Simulation summary

| Formula | Case | Functional | Remark | Result |
|---|---|---|---|---|
| gas-phase reaction Hf(tBu)Cl3 → HfCl3 + tBu | - | r2SCAN-D4//PBE0-D3(BJ) | not checked against measurements | bond dissociation enthalpy at 298 K 254.4 kJ/mol |
| gas-phase reaction AlBr3(NCMe) → AlBr3 + MeCN | NCMe: acetonitrile | ωB97M(2)//PBE0-D3(BJ) | this method missed its lab check | bond dissociation enthalpy at 298 K 112.7 kJ/mol |
| amorphous In-Ga-Zn oxide (In:Ga:Zn = 2:2:1) | Ga atom (bonded to 4 O at 1.82 to 1.91 Å), defect-free, quenched sample 8 | HSE06 on r2SCAN geometries | such values missed their lab check; a learned potential made the glass | quadrupole coupling C_Q of ⁷¹Ga -19.5 MHz |
| splitting of the Si–N linkage of Si(NHSiH3)3-NH2 (a molecular model of silicon nitride) by a pair of HF molecules in aqueous media | 3 further explicit waters, etchant at 1 mol/L, its parts already together, associative path | LC-ωPBE-D3(BJ)/SMD//B3LYP-D4 | this method missed its lab check; the change with temperature is unreliable; ωB97M-V's Si-N barriers are far below those from measured etch rates | log10 of the Eyring rate per bond in s⁻¹ (80 °C, 1 mol/L of preassociated etchant) 7.8 |
| Ni_5/h-BN monolayer | unreacted with the surface | r2SCAN+rVV10 | this method missed its lab check | energy of the heaped or upright form less the flat-lying form -1.59 eV |
| m-hafnium dioxide | C substituting for Hf, charge -4, C relaxed off the site, like an interstitial beside a vacancy, no free-carrier scattering, 1e20 defects/cm³, averaged over directions | HSE06 (partly with r2SCAN force constants) + T-matrix and Boltzmann transport | the same calculation in r2SCAN missed its lab check on dopants that give free carriers; the defect's scattering is probably a little low; the host's anharmonic force constants fit less well than usual | lattice thermal conductivity at 300 K (with only the defect's force-constant change) 7.98 W/(m K) |
| amorphous Si3N4 with 4.3 NH2 and 4.3 NH per nm² | etch step (*N)3SiF + HCl(g) → (*N)2SiClF + *NH (HCl breaking the Si-N back bond), at the Si that starts bonded to F at 1.61, N at 1.74, N at 1.74 and N at 1.75 Å, whose 1.74 Å bond breaks, 1.16 nm² cell | r2SCAN+rVV10 | one patch of a glass that a learned potential made; one site of one small amorphous model; the saddle covers only a later part of the step; the surface is metastable, as it has a lower form | Si-Cl distance at the transition state (a bond that the reaction forms) 2.75 Å; N-H distance at the transition state (a bond that the reaction forms) 1.05 Å; Cl-H distance at the transition state (a bond that the reaction breaks) 1.96 Å; Si-N distance at the transition state (a bond that the reaction breaks) 1.94 Å |
| the aqueous cleavage of the Si-O bond of Si(CH=CH2)(OH)2-OSiH3 (a cluster model of a low-k film or a silane's monolayer) by acid hydrolysis with H3O⁺ | 3 further explicit waters, etchant at 1 mol/L, associative path | ωB97M-V/SMD//B3LYP-D4 | this method missed its lab check; a structure keeps a stray imaginary mode; probably too high, as the hydronium must stay beside the bond | electronic energy of the second transition state relative to the separated reactants (Si-O breaks and H transfer) 24.1 kJ/mol |